First-principles data

Q: What does B3LYP-D4/C-PCM give for the fourth transition state in the aqueous cleavage of the Si-O bond of SiF3-OZr(OH)3 (a cluster model of a silicate of Zr) by OH⁻ (3 further explicit waters, etchant at 1 mol/L, associative path; at this point: Si-O breaks)?
A: The distance between the central Si and the leaving O is 2.934 Å and the magnitude of the unstable-mode frequency is 89 cm-1.

Q: What does B3LYP-D4/C-PCM give for the first transition state in the aqueous cleavage of the Si-O bond of Si(NH2)3-OSiH3 (a cluster model of silicon oxynitride) by HF with HCl (3 further explicit waters, etchant at 1 mol/L, its parts already together, associative path; at this point: Si-F forms)?
A: The distance between the central Si and the leaving O is 1.607 Å, the magnitude of the unstable-mode frequency is 82 cm-1, the interatomic distance r(Si-F) for the developing bond is 2.648 Å and the entering group–reaction centre–leaving group angle is 169 °.

Task: estimate the B3LYP-D4/C-PCM result for the third transition state in the aqueous cleavage of the Si-O bond of Si(CH2OH)(OH)2-OSiH3 (a cluster model of a low-k film or a silane's monolayer) by H3PO4 (3 further explicit waters, etchant at 1 mol/L, associative path; at this point: Si-O breaks).
Answer: distance between the central Si and the leaving O 2.285 Å and magnitude of the unstable-mode frequency 67 cm-1

Q: What does B3LYP-D4/C-PCM give for the second intermediate in the aqueous cleavage of the Si-O bond of SiF3-OGa(OH)2(H2O) (a cluster model of a silicate of Ga) by HF2⁻ (3 further explicit waters, etchant at 1 mol/L, associative path; at this point: adduct)?
A: The distance between the central Si and the leaving O is 1.686 Å.

Task: estimate the B3LYP-D4/C-PCM result for the third transition state in the aqueous cleavage of the Si-O bond of Si(OSi(OH)3)F2-OSi(OH)3 (a cluster model of SiO2) by acid hydrolysis with H3O⁺ (3 further explicit waters, etchant at 1 mol/L, associative path; at this point: H transfer).
Answer: distance between the central Si and the leaving O 1.931 Å and magnitude of the unstable-mode frequency 307 cm-1

Task: estimate the B3LYP-D4/C-PCM result for the second intermediate in the aqueous cleavage of the Si-O bond of SiF3-OGa(OH)2(H2O) (a cluster model of a silicate of Ga) by F⁻ (3 further explicit waters, etchant at 1 mol/L, associative path; at this point: adduct).
Answer: distance between the central Si and the leaving O 1.689 Å

Q: What does B3LYP-D4/C-PCM give for the first transition state in the aqueous cleavage of the Si-O bond of Si(OH)-O at a corner of the cube Si8O12, whose other corners bear H (a cluster model of SiO2) by HF2⁻ (3 further explicit waters, etchant at 1 mol/L, associative path; at this point: Si-F forms)?
A: The distance between the central Si and the leaving O is 1.635 Å, the magnitude of the unstable-mode frequency is 171 cm-1, the interatomic distance r(Si-F) for the developing bond is 2.205 Å and the entering group–reaction centre–leaving group angle is 82 °.

Q: What does B3LYP-D4/C-PCM give for the first activated complex in the rupture of the Si–O linkage of SiF$_{3}$-OSiF$_{3}$ (cluster representing SiO$_{2}$) by H2O with the participation of H$_{3}$PO$_{4}$ in the aqueous phase (3 further explicit waters, etchant at 1 mol/L, associative path; at this point: Si-O forms)?
A: The distance between the central Si and the leaving O is 1.594 Å, the magnitude of the unstable-mode frequency is 38 cm-1, the interatomic distance r(Si-O) for the developing bond is 3.116 Å and the entering group–reaction centre–leaving group angle is 71 °.